First-principles data

a mean-field microkinetic model on optB88-vdW//rev-vdW-DF2 (worse than guessing on published processes) predicts that thermal ALD of Ir on Ir(111) from Ir(cod)Cp, then chd (doses: 10 Pa for 2 s then 100 Pa for 10 s, with 5 s purges, chd: 1,3-cyclohexadiene, cod: 1,5-cyclooctadiene) (remark: this model missed its lab check; the model has no sink for the precursor's carbon, so any that stays limits growth; no growth of Ir; that may be false, as this functional puts deposition too far uphill) has a net Ir deposition per ALD cycle at 100 °C of 0.00 atoms/nm².